| Formula | Space group | Functional | Surface energy γ [J m-2] | Φ [eV] |
|---|---|---|---|---|
| C1b MnPtSb | - | r2SCAN, for its lowest face | 1.11 | 4.14 |
| FeNb$_{3}$S$_{6}$ | P6$_{3}$22, no. 182 | r2SCAN, for its lowest face | 0.62 | 4.36 |